At the r²SCAN+rVV10 level, a (1 1 0)-oriented surface of tetragonal BiCsHg₃ in I4mm, tetragonal (remark: perhaps lowered by a distortion) shows a surface formation energy of 0.4 J/m².